Sc₂AlGaW₂O₁₂ (P3̄, no. 147); AM05 (remark: doubtful: it includes the strain energy of another functional's geometry); energy of mixing from ScAlWO6 and ScGaWO6 in the P-31c structure -0.394 meV/atom